Simulation summary

formula & space group & system & functional & result \\
\hline
Pb3SeTe2 & Immm & - & HSE06 hybrid DFT & ΔEf -0.50 eV atom⁻¹ \\
rutile O2Sn & P42/mnm & +3% shear strain between [100] and [001] & r2SCAN meta-GGA & energy relative to the unstrained structure 3.405 meV/atom; shear stress component 2.993 GPa \\